First-principles data

We ran HSE06 hybrid DFT on Hg3ZnS4 (space group R3m) and found that its atomic volume is 24.4 Å^3/atom.